Relaxed structures from a DFT study of interstitial Pd at the 90° Shockley partial in Si (Fd-3m)

They can include metastable forms and reference structures, such as a clean host or a free molecule. Learned potentials proposed many of the starting structures, and made any amorphous part.

The defect in the dipole's cell (PdSi576), relaxed in r2SCAN:
577
Lattice="18.8433 -18.9121 -0.0004 21.0148 18.9121 -0.0003 0 0 15.3992" pbc="T T T"
Si 16.453 -12.995 0.035
Si 23.086 -12.982 0.042
Si 18.668 -12.202 0.034
Si 25.26 -12.141 0.039
Si 11.926 -9.854 0.026
Si 7.471 -6.651 0.046
Si 9.703 -5.788 0.043
Si 35.877 0.39 0.041
Si 30.672 3.437 0.001
Si 30.696 5.834 0.02
Si 32.937 6.657 0.034
Si 26.248 9.062 0.002
Si 28.486 9.864 0.03
Si 15.181 12.156 0.042
Si 21.758 12.204 0.026
Si 17.368 12.957 0.011
Si 23.97 12.998 0.039
Si 17.292 15.295 0.036
Si 21.01 -16.149 0.085
Si 16.573 -15.351 0.057
Si 9.694 -3.372 0.063
Si 31.917 -2.885 0.112
Si 5.07 -2.746 0.097
Si 38.076 -0.408 0.083
Si 35.393 2.732 0.056
Si 8.642 2.899 0.126
Si 4.342 3.575 0.093
Si 23.876 15.358 0.074
Si 19.455 16.14 0.058
Si 4.739 -0.391 0.246
Si 2.483 0.404 0.166
Si 9.087 0.621 0.526
Si 32.443 -0.648 0.614
Si 11.355 0.628 1.423
Si 34.619 -0.603 1.72
Si 15.738 -0.4 1.695
Si 24.665 0.402 1.734
Si 19.894 -3.551 1.838
Si 13.147 -3.477 1.823
Si 15.446 -2.746 1.823
Si 22.131 -2.741 1.836
Si 22.404 -0.391 1.773
Si 28.893 -0.44 1.766
Si 18 0.389 1.764
Si 18.276 2.738 1.824
Si 24.953 2.75 1.843
Si 11.77 2.91 1.785
Si 20.511 3.544 1.84
Si 13.984 3.595 1.807
Si 14.047 5.934 1.848
Si 15.268 -9.878 1.921
Si 21.95 -9.84 1.92
Si 28.518 -9.794 1.874
Si 17.505 -9.079 1.914
Si 24.147 -9.025 1.915
Si 30.735 -6.78 1.875
Si 17.548 -6.71 1.877
Si 24.176 -6.678 1.882
Si 13.082 -5.859 1.876
Si 19.783 -5.912 1.874
Si 26.384 -5.893 1.869
Si 26.469 -3.547 1.852
Si 28.684 -2.796 1.88
Si 27.246 3.495 1.855
Si 20.624 5.902 1.874
Si 27.32 5.873 1.894
Si 16.255 6.695 1.872
Si 22.855 6.698 1.886
Si 9.681 6.801 1.864
Si 16.281 9.037 1.912
Si 22.894 9.061 1.918
Si 11.898 9.814 1.872
Si 18.479 9.84 1.917
Si 25.124 9.85 1.931
Si 17.694 -16.151 1.993
Si 19.89 -15.352 2.002
Si 19.783 -12.995 1.963
Si 15.268 -12.266 1.951
Si 21.981 -12.195 1.96
Si 10.808 -9.03 1.952
Si 10.824 -6.624 1.955
Si 32.924 -6.019 1.986
Si 6.317 -5.884 1.976
Si 6.246 -3.512 2.01
Si 35.056 -2.883 1.98
Si 8.467 -2.648 2.023
Si 31.64 2.678 2.019
Si 5.436 2.769 2.028
Si 34.13 3.409 1.96
Si 7.563 3.663 2.038
Si 34.036 5.813 1.966
Si 7.503 5.995 1.969
Si 29.578 6.638 1.957
Si 29.6 9.04 1.955
Si 18.449 12.192 1.951
Si 25.106 12.219 1.96
Si 20.645 12.99 1.957
Si 20.546 15.343 1.989
Si 22.737 16.147 2.006
Si 32.892 -3.698 2.057
Si 1.414 -0.405 2.09
Si 39.02 0.402 2.055
Si 31.075 0.341 2.218
Si 5.804 0.422 2.196
Si 8.084 -0.311 2.384
Pd 33.463 1.211 2.826
Si 12.372 -0.306 3.418
Si 14.665 0.402 3.596
Si 12.025 -2.648 3.739
Si 19.074 -0.407 3.696
Si 25.59 -0.396 3.715
Si 21.328 0.403 3.708
Si 27.801 0.371 3.652
Si 14.991 2.746 3.724
Si 10.769 3.76 3.735
Si 18.625 -9.857 3.843
Si 25.223 -9.823 3.844
Si 14.158 -9.063 3.842
Si 20.842 -9.059 3.838
Si 27.419 -9.047 3.802
Si 14.193 -6.678 3.804
Si 20.874 -6.702 3.804
Si 27.423 -6.727 3.793
Si 29.642 -6.05 3.793
Si 16.447 -5.911 3.796
Si 23.088 -5.896 3.801
Si 29.655 -3.744 3.789
Si 16.548 -3.546 3.754
Si 23.184 -3.543 3.769
Si 18.809 -2.758 3.759
Si 25.399 -2.75 3.765
Si 28.287 2.697 3.83
Si 21.595 2.754 3.763
Si 17.213 3.532 3.753
Si 23.852 3.548 3.774
Si 17.319 5.888 3.793
Si 23.959 5.911 3.808
Si 10.774 6.065 3.777
Si 12.992 6.742 3.777
Si 19.534 6.69 3.803
Si 26.211 6.684 3.825
Si 19.571 9.047 3.838
Si 12.996 9.063 3.799
Si 15.2 9.817 3.847
Si 21.784 9.846 3.848
Si 21.004 -16.155 3.935
Si 16.532 -15.378 3.907
Si 16.429 -13.016 3.878
Si 23.078 -12.992 3.891
Si 18.649 -12.219 3.877
Si 25.251 -12.157 3.887
Si 11.919 -9.864 3.873
Si 7.473 -6.653 3.896
Si 9.705 -5.789 3.892
Si 9.697 -3.373 3.912
Si 5.069 -2.748 3.947
Si 37.835 -0.422 3.914
Si 35.321 2.739 3.944
Si 4.336 3.567 3.942
Si 30.668 5.831 3.922
Si 32.919 6.642 3.895
Si 26.248 9.063 3.853
Si 28.487 9.862 3.882
Si 15.175 12.146 3.901
Si 21.756 12.205 3.88
Si 17.347 12.975 3.887
Si 23.97 12.996 3.89
Si 17.262 15.322 3.942
Si 23.874 15.355 3.925
Si 19.424 16.149 3.914
Si 31.779 -2.868 3.975
Si 35.507 0.341 3.966
Si 2.481 0.401 4.017
Si 8.644 2.899 3.975
Si 30.606 3.435 3.976
Si 4.739 -0.393 4.096
Si 31.175 -0.619 4.403
Si 9.092 0.62 4.373
Si 11.359 0.628 5.272
Si 28.959 -0.643 5.386
Si 15.74 -0.4 5.547
Si 18.002 0.387 5.617
Si 24.577 0.419 5.648
Si 11.771 2.911 5.634
Si 28.516 -9.796 5.724
Si 30.733 -6.788 5.727
Si 17.553 -6.7 5.727
Si 24.15 -6.708 5.731
Si 13.083 -5.86 5.725
Si 19.785 -5.909 5.725
Si 26.353 -5.943 5.715
Si 26.4 -3.612 5.693
Si 13.148 -3.478 5.672
Si 19.89 -3.55 5.692
Si 28.606 -2.93 5.685
Si 15.448 -2.746 5.673
Si 22.122 -2.743 5.694
Si 22.348 -0.39 5.66
Si 18.277 2.736 5.675
Si 24.92 2.762 5.717
Si 20.511 3.543 5.693
Si 27.204 3.522 5.748
Si 13.985 3.595 5.657
Si 14.046 5.934 5.698
Si 20.624 5.901 5.725
Si 16.255 6.693 5.723
Si 22.855 6.697 5.738
Si 9.682 6.801 5.714
Si 11.9 9.809 5.726
Si 17.674 -16.159 5.836
Si 19.874 -15.362 5.847
Si 13.074 -13.017 5.824
Si 19.769 -13.006 5.808
Si 15.305 -12.22 5.802
Si 21.969 -12.208 5.807
Si 21.935 -9.855 5.769
Si 15.286 -9.848 5.771
Si 17.518 -9.063 5.764
Si 10.808 -9.031 5.802
Si 24.131 -9.048 5.764
Si 10.826 -6.625 5.804
Si 32.91 -5.982 5.818
Si 6.319 -5.885 5.825
Si 27.306 5.892 5.764
Si 7.504 5.994 5.818
Si 29.565 6.655 5.835
Si 16.281 9.034 5.765
Si 22.896 9.06 5.768
Si 29.596 9.051 5.818
Si 18.478 9.838 5.767
Si 25.125 9.85 5.782
Si 18.446 12.19 5.804
Si 25.108 12.219 5.809
Si 20.638 13 5.805
Si 20.537 15.358 5.841
Si 32.848 -3.648 5.888
Si 6.249 -3.514 5.857
Si 34.981 -2.779 5.863
Si 8.47 -2.649 5.871
Si 1.361 -0.408 5.9
Si 38.933 0.386 5.855
Si 31.928 2.674 5.872
Si 5.438 2.769 5.875
Si 34.158 3.528 5.853
Si 7.565 3.663 5.886
Si 22.732 16.15 5.85
Si 34.563 -0.44 5.983
Si 5.814 0.423 6.038
Si 8.091 -0.311 6.231
Si 32.282 0.331 6.208
Si 12.374 -0.306 7.268
Si 28.009 0.314 7.364
Si 14.666 0.403 7.447
Si 25.721 -0.399 7.503
Si 27.422 -6.731 7.643
Si 29.642 -6.052 7.645
Si 16.449 -5.908 7.648
Si 29.643 -3.748 7.624
Si 16.547 -3.545 7.607
Si 23.192 -3.536 7.622
Si 18.807 -2.758 7.615
Si 25.411 -2.746 7.61
Si 12.026 -2.648 7.588
Si 19.057 -0.406 7.563
Si 21.3 0.406 7.588
Si 14.989 2.748 7.575
Si 28.374 2.662 7.624
Si 21.584 2.756 7.625
Si 17.212 3.529 7.603
Si 23.837 3.556 7.644
Si 10.77 3.761 7.585
Si 17.319 5.884 7.642
Si 10.775 6.066 7.628
Si 12.994 6.741 7.629
Si 16.447 -12.997 7.731
Si 23.076 -12.994 7.737
Si 18.662 -12.208 7.729
Si 25.249 -12.159 7.736
Si 11.923 -9.849 7.729
Si 18.632 -9.848 7.694
Si 25.221 -9.826 7.693
Si 14.164 -9.054 7.694
Si 20.847 -9.054 7.69
Si 27.419 -9.05 7.653
Si 14.195 -6.673 7.656
Si 20.879 -6.696 7.656
Si 7.473 -6.648 7.749
Si 23.093 -5.892 7.653
Si 9.706 -5.789 7.741
Si 23.954 5.917 7.667
Si 19.533 6.688 7.653
Si 26.204 6.695 7.688
Si 32.937 6.666 7.745
Si 19.572 9.045 7.685
Si 12.998 9.061 7.653
Si 26.246 9.071 7.71
Si 15.196 9.833 7.689
Si 21.783 9.847 7.694
Si 28.486 9.869 7.74
Si 15.167 12.168 7.735
Si 21.758 12.207 7.722
Si 17.344 12.989 7.729
Si 23.97 13 7.735
Si 21.002 -16.154 7.775
Si 16.544 -15.357 7.759
Si 9.699 -3.373 7.76
Si 31.772 -2.877 7.831
Si 5.072 -2.746 7.789
Si 37.927 -0.401 7.824
Si 2.469 0.399 7.826
Si 35.342 2.754 7.777
Si 8.645 2.899 7.824
Si 30.712 3.382 7.779
Si 4.335 3.566 7.787
Si 30.704 5.8 7.754
Si 17.247 15.341 7.773
Si 23.878 15.359 7.767
Si 19.42 16.156 7.77
Si 4.731 -0.391 7.922
Si 35.662 0.394 7.861
Si 31.322 -0.597 8.248
Si 9.095 0.622 8.221
Si 11.359 0.629 9.121
Si 29.066 -0.61 9.198
Si 15.733 -0.4 9.403
Si 26.435 -3.584 9.538
Si 13.146 -3.476 9.524
Si 19.898 -3.545 9.544
Si 28.651 -2.895 9.529
Si 15.446 -2.746 9.526
Si 22.134 -2.739 9.545
Si 22.41 -0.39 9.492
Si 17.992 0.389 9.48
Si 24.674 0.403 9.456
Si 18.27 2.737 9.53
Si 24.963 2.751 9.549
Si 11.77 2.912 9.485
Si 20.502 3.544 9.548
Si 13.983 3.598 9.509
Si 15.292 -9.841 9.622
Si 21.946 -9.843 9.619
Si 28.518 -9.794 9.576
Si 17.524 -9.058 9.615
Si 24.142 -9.036 9.615
Si 30.739 -6.783 9.58
Si 17.558 -6.695 9.579
Si 24.166 -6.693 9.581
Si 13.083 -5.857 9.577
Si 19.791 -5.904 9.577
Si 26.372 -5.922 9.565
Si 27.265 3.488 9.559
Si 14.045 5.938 9.552
Si 20.62 5.901 9.576
Si 27.329 5.869 9.597
Si 16.254 6.695 9.568
Si 22.849 6.703 9.591
Si 9.682 6.802 9.565
Si 16.281 9.037 9.603
Si 22.893 9.065 9.618
Si 11.902 9.813 9.578
Si 18.479 9.84 9.611
Si 25.121 9.858 9.633
Si 18.451 12.193 9.641
Si 17.7 -16.142 9.686
Si 19.895 -15.348 9.695
Si 13.086 -13.016 9.669
Si 19.786 -12.993 9.658
Si 15.315 -12.212 9.653
Si 21.983 -12.197 9.658
Si 10.81 -9.024 9.656
Si 10.825 -6.62 9.657
Si 32.92 -5.981 9.668
Si 6.316 -5.877 9.674
Si 32.864 -3.647 9.737
Si 6.249 -3.507 9.705
Si 34.999 -2.769 9.706
Si 8.47 -2.647 9.719
Si 39.058 0.413 9.712
Si 31.959 2.652 9.733
Si 5.437 2.77 9.722
Si 34.178 3.525 9.695
Si 7.564 3.664 9.735
Si 7.503 5.995 9.668
Si 29.589 6.631 9.669
Si 29.605 9.037 9.661
Si 25.106 12.226 9.658
Si 20.647 12.995 9.65
Si 20.551 15.35 9.679
Si 22.744 16.15 9.696
Si 1.438 -0.4 9.754
Si 34.631 -0.42 9.818
Si 5.806 0.423 9.875
Si 8.086 -0.31 10.073
Si 32.354 0.314 10.112
Si 12.366 -0.306 11.12
Si 28.083 0.321 11.212
Si 14.656 0.403 11.299
Si 12.023 -2.648 11.44
Si 19.084 -0.405 11.406
Si 25.779 -0.393 11.35
Si 21.344 0.402 11.423
Si 14.986 2.746 11.426
Si 10.767 3.761 11.436
Si 18.641 -9.839 11.545
Si 25.228 -9.817 11.545
Si 14.168 -9.05 11.544
Si 20.856 -9.046 11.541
Si 27.425 -9.039 11.504
Si 14.197 -6.669 11.507
Si 20.89 -6.688 11.506
Si 27.434 -6.718 11.494
Si 29.653 -6.036 11.497
Si 16.452 -5.905 11.499
Si 23.106 -5.883 11.503
Si 29.666 -3.729 11.478
Si 16.551 -3.542 11.457
Si 23.213 -3.526 11.471
Si 18.813 -2.755 11.464
Si 25.438 -2.735 11.459
Si 28.401 2.668 11.474
Si 21.598 2.755 11.465
Si 17.207 3.535 11.455
Si 23.855 3.547 11.472
Si 17.315 5.891 11.491
Si 23.96 5.911 11.507
Si 10.774 6.068 11.479
Si 12.991 6.75 11.483
Si 19.531 6.689 11.501
Si 26.211 6.685 11.518
Si 19.572 9.044 11.53
Si 12.996 9.073 11.509
Si 15.203 9.822 11.533
Si 21.784 9.847 11.545
Si 21.014 -16.148 11.627
Si 16.571 -15.342 11.609
Si 16.463 -12.984 11.581
Si 23.083 -12.987 11.59
Si 18.676 -12.198 11.579
Si 25.255 -12.152 11.588
Si 11.928 -9.849 11.577
Si 7.471 -6.646 11.593
Si 9.704 -5.786 11.592
Si 9.694 -3.37 11.612
Si 5.075 -2.745 11.641
Si 38.031 -0.397 11.639
Si 35.81 0.421 11.621
Si 35.379 2.764 11.612
Si 30.741 3.377 11.63
Si 4.344 3.573 11.638
Si 30.718 5.798 11.603
Si 32.95 6.665 11.593
Si 26.248 9.065 11.551
Si 28.485 9.87 11.577
Si 15.185 12.151 11.572
Si 21.761 12.205 11.572
Si 17.36 12.981 11.569
Si 23.973 13 11.586
Si 17.279 15.331 11.603
Si 23.882 15.358 11.617
Si 19.449 16.151 11.607
Si 31.806 -2.89 11.693
Si 2.512 0.409 11.688
Si 8.641 2.901 11.674
Si 4.758 -0.388 11.78
Si 9.081 0.621 12.072
Si 31.408 -0.615 12.165
Si 11.349 0.628 12.972
Si 29.136 -0.588 13.073
Si 15.737 -0.4 13.246
Si 22.437 -0.388 13.341
Si 17.998 0.39 13.316
Si 24.713 0.401 13.306
Si 11.766 2.909 13.335
Si 28.522 -9.784 13.428
Si 17.562 -6.691 13.428
Si 24.177 -6.683 13.433
Si 30.743 -6.749 13.444
Si 13.083 -5.858 13.427
Si 19.796 -5.9 13.426
Si 26.385 -5.907 13.418
Si 26.459 -3.569 13.392
Si 13.146 -3.477 13.373
Si 19.907 -3.542 13.392
Si 28.676 -2.862 13.382
Si 15.445 -2.745 13.374
Si 22.146 -2.735 13.393
Si 18.276 2.739 13.374
Si 24.959 2.753 13.39
Si 20.511 3.545 13.391
Si 27.248 3.498 13.388
Si 13.98 3.595 13.358
Si 14.045 5.934 13.399
Si 20.623 5.903 13.423
Si 27.323 5.876 13.437
Si 16.252 6.697 13.421
Si 22.855 6.698 13.435
Si 9.684 6.809 13.417
Si 11.9 9.838 13.436
Si 17.714 -16.143 13.536
Si 19.905 -15.344 13.546
Si 13.103 -13.011 13.517
Si 19.788 -12.989 13.512
Si 15.326 -12.204 13.503
Si 21.985 -12.192 13.51
Si 15.297 -9.836 13.473
Si 21.951 -9.838 13.471
Si 17.528 -9.053 13.465
Si 10.81 -9.026 13.503
Si 24.148 -9.027 13.466
Si 10.825 -6.621 13.505
Si 32.948 -6.01 13.507
Si 6.317 -5.882 13.525
Si 35.045 -2.778 13.528
Si 34.829 -0.405 13.539
Si 34.214 3.532 13.539
Si 7.506 6 13.52
Si 29.576 6.654 13.495
Si 16.281 9.04 13.458
Si 22.895 9.061 13.466
Si 29.599 9.051 13.499
Si 18.483 9.831 13.458
Si 25.124 9.851 13.48
Si 18.46 12.177 13.483
Si 25.106 12.221 13.509
Si 20.651 12.99 13.5
Si 20.56 15.345 13.528
Si 22.751 16.15 13.547
Si 32.923 -3.691 13.568
Si 6.246 -3.51 13.558
Si 8.466 -2.647 13.573
Si 1.464 -0.398 13.604
Si 39.096 0.416 13.559
Si 32.006 2.663 13.583
Si 5.437 2.773 13.577
Si 7.565 3.667 13.588
Si 5.804 0.425 13.743
Si 8.083 -0.309 13.934
Si 32.625 0.359 13.882
Si 12.368 -0.306 14.967
Si 28.142 0.338 15.095
Si 14.661 0.403 15.145
Si 19.076 -0.405 15.245
Si 25.815 -0.395 15.211
Si 27.462 -6.679 15.348
Si 16.449 -5.908 15.347
Si 16.549 -3.545 15.305
Si 23.218 -3.525 15.321
Si 18.81 -2.756 15.308
Si 25.448 -2.732 15.312
Si 12.023 -2.648 15.289
Si 21.33 0.404 15.254
Si 14.989 2.747 15.273
Si 28.368 2.695 15.304
Si 21.598 2.755 15.312
Si 17.211 3.534 15.301
Si 23.857 3.547 15.32
Si 10.768 3.76 15.286
Si 17.318 5.889 15.341
Si 10.775 6.065 15.327
Si 12.993 6.742 15.328
Si 18.638 -9.843 15.396
Si 25.24 -9.801 15.395
Si 14.163 -9.055 15.393
Si 20.853 -9.047 15.391
Si 27.439 -9.011 15.355
Si 14.195 -6.673 15.357
Si 20.889 -6.689 15.355
Si 23.106 -5.881 15.352
Si 29.677 -5.94 15.36
Si 29.713 -3.599 15.356
Si 23.96 5.91 15.356
Si 19.533 6.691 15.352
Si 26.212 6.682 15.369
Si 19.571 9.048 15.385
Si 13 9.063 15.351
Si 15.201 9.825 15.391
Si 21.784 9.845 15.395
